formula	space group	functional	remark	alloy formation enthalpy from the Fm-3m parent compounds NiSi2 and PdSi2 [meV per atom]
PdNiSi4	P4/mmm, No. 123	RPA@r²SCAN	doubtful: the cell and its end members may not have kept one structure	7.004